Simulation summary

LuGa3 (P6_3/mmc) by r2SCAN → bulk modulus B 81 GPa
CsSc2AsSe2 (P6_3/mmc) by r2SCAN+rVV10 → bulk modulus B 56 GPa